Calculated properties

According to RPBE//rev-vdW-DF2, the reaction Al(N(CH3)2)2(acac)* → Al(N(CH3)2)2* + acac* on Al-terminated NiAl(100) (acac: acetylacetonate) (remark: this method puts whole depositions too far uphill) has a reaction energy with each species adsorbed separately of -0.14 eV.
At the rev-vdW-DF2 level, H transfer from NH3* to Me-amd* to form HMe-amd* and NH2* on Co(0001) (HMe-amd: N,N'-dimethylacetamidine, Me-amd: N,N'-dimethylacetamidinate) (remark: not checked against measurements) shows a reaction energy with each species adsorbed separately of 0.34 eV.